{"formula": "N on O's site in amorphous InGaZnO4 of low density (5.24 g/cm³)", "case": "at an O site originally bonded to Ga at 1.86 Å, Ga at 1.90 Å, Zn at 2.03 Å, Zn at 2.27 Å", "xc": "r²SCAN", "remark": "a learned potential made the glass; not checked against measurements, and a related check on crystals missed; one site in one model", "reaction energy ΔE for V_O (charge 0) + ½N2 → filled site (charge -1) with E_F at the conduction band minimum (negative if favourable) [eV]": -0.69, "reaction energy ΔE for V_O (charge +2) + ½N2 → filled site (charge -1) with E_F at the conduction band minimum (negative if favourable) [eV]": -0.01}